First-principles data

r²SCAN run on Mn2FeGeN [I4/mcm] (remark: doubtful: it relaxed to a cell whose proportions differ from the given one's by over 8%) finished: density of states within about 0.4 eV of the Fermi energy = 0.588 states/eV per atom, spin polarization P close to the Fermi level = -61.31 %, maximum atom-resolved spin moment = 3.287 μ_B